First-principles data

Crystal & Space group & System & Method & Remark & Result \\
\hline
BaCrO3 & Pm-3m & in the unit cell of BaMoO3 & hybrid DFT (HSE06) & - & magnetic moment 0.40 Bohr magnetons per atom \\
SrHfO2F2 & R3m & - & DFT (PBE) & - & average volume per atom 13.6 Å³ per atom \\
RbAuSe & Cmcm & +1.5% shear, axes [001] and [010] & GW (G₀W₀@PBE) & doubtful: the result may have an error that comes from the set-up or the analysis & calculated min. direct gap 2.478 eV \\
RuNiGe2 & P21/m & -2.4% biaxial strain in the (001) plane & PET-MAD-S 1.6 (machine-learned potential) & - & strain energy Es 12.38 meV/atom; mean biaxial stress (tension positive) -5.986 GPa \\
TiMoAl2 & Amm2 & - & SevenNet-l3i5 (machine-learned potential) & - & min. optical phonon freq. at Γ (imag. as negative) -54.64 cm⁻¹ \\
Cd2PI & P3m1 & - & DFT (PBEsol) & without LO-TO splitting & maximum zone-center phonon frequency (no LO-TO splitting) 301 cm⁻¹ \\
PbSnSSe & Pmm2 & -1.5% (001) biaxial strain & DFT (LDA) & - & calculated energy gap 0.00 eV \\
NbCu2 & P6422 & at 1.5 GPa & DFT (PBE) & - & relative volume change -0.707 % \\